Crystal  Space group  Method  Result
Ti<sub>4</sub>TaP<sub>5</sub>  R-3m  r²SCAN  shear modulus 86 GPa; Young's modulus 217 GPa
(NH<sub>4</sub>)<sub>2</sub>(Br<sub>3</sub>)Br  P222<sub>1</sub>  G₀W₀@r²SCAN, before the exciton  calculated band gap by G0W0, before the exciton 4.41 eV